{"formula": "TaGaAl2", "sg": "I4/mmm", "xc": "r²SCAN", "bulk modulus [GPa]": 145}
{"formula": "PdAlF7", "sg": "C2221", "xc": "r²SCAN", "bulk modulus [GPa]": 43}
{"formula": "RaBa3O4", "sg": "Pm-3m", "xc": "DFT-LDA", "bulk modulus [GPa]": 83}
{"formula": "Ba2GaV2O9", "sg": "P21/m, monoclinic", "xc": "r2SCAN+U", "bulk modulus [GPa]": 57}
{"formula": "Ti5H4S2", "sg": "I4/mmm, tetragonal", "xc": "GGA-PBEsol", "bulk modulus [GPa]": 107}
{"formula": "NiZrTe2", "sg": "P3m1, trigonal", "xc": "r²SCAN", "bulk modulus [GPa]": 82}
{"formula": "In17Mo2TcSbO36", "sg": "P1, triclinic", "xc": "r²SCAN", "bulk modulus [GPa]": 160}
{"formula": "Mg3Nb2O8", "sg": "Cmce, orthorhombic", "xc": "r²SCAN", "bulk modulus [GPa]": 110}
{"formula": "TaGaSb", "sg": "P4/nmm, tetragonal", "xc": "r²SCAN", "bulk modulus [GPa]": 134}
{"formula": "Rb3Sc8S12", "sg": "C2/m", "xc": "r2SCAN+rVV10", "bulk modulus [GPa]": 68}
{"formula": "Cu3Ni16O19", "sg": "R3", "xc": "r2SCAN+U", "bulk modulus [GPa]": 207}
{"formula": "Pt2CuAg", "sg": "R-3m", "xc": "r2SCAN+rVV10", "bulk modulus [GPa]": 208}
{"formula": "PdPtSe2", "sg": "P42/m", "xc": "r²SCAN", "bulk modulus [GPa]": 118}
{"formula": "ordered Sb2Te1.5Se1.5", "sg": "Cm, monoclinic", "xc": "r2SCAN+rVV10", "bulk modulus [GPa]": 32}
{"formula": "Fe4Al3", "sg": "I4/mmm", "xc": "r²SCAN", "bulk modulus [GPa]": 141}
{"formula": "Hf2Si2AsTe", "sg": "Pmna", "xc": "r²SCAN", "bulk modulus [GPa]": 106}
{"formula": "CsTb7Ni4Cu12Si14Sb2", "sg": "P4/mmm, tetragonal", "xc": "r²SCAN", "bulk modulus [GPa]": 91}
{"formula": "TiPt2Cd", "sg": "Pmma, orthorhombic", "xc": "r²SCAN", "bulk modulus [GPa]": 163}
{"formula": "LaScGeTe", "sg": "P42/mmc, tetragonal", "xc": "r²SCAN", "bulk modulus [GPa]": 57}
{"formula": "Hf2N2Po", "sg": "I4/mmm, tetragonal", "xc": "r²SCAN", "bulk modulus [GPa]": 103}
{"formula": "TiNiB3", "sg": "Cmcm, orthorhombic", "xc": "r²SCAN", "bulk modulus [GPa]": 260}
{"formula": "Mn6VSi11O30", "sg": "P1, triclinic", "xc": "r2SCAN+U", "bulk modulus [GPa]": 141}
{"formula": "TbNiSiH2", "sg": "P63/mmc", "xc": "r²SCAN", "bulk modulus [GPa]": 121}
{"formula": "WMo2Al8", "sg": "C2/m, monoclinic", "xc": "r²SCAN", "bulk modulus [GPa]": 157}